Calculated properties

| compound | space group | theory | result |
|---|---|---|---|
| cubic Sc2Rh6B | Fm-3m | r2SCAN with the coupling to phonons | Sommerfeld coefficient γ in r2SCAN, with any correction for spin-orbit coupling 15.93 mJ/(mol K²) |
| 6R-calcium digermanide | - | DFT-r2SCAN | formation energy -0.56 eV/atom |
| orthorhombic CsTlCu2O2 | Pmn21 | r2SCAN+U | magnetic moment 0.00 μB/atom |
| tetragonal CuB2P5 | I-42m | DFT-r2SCAN | calculated least direct gap 0.82 eV |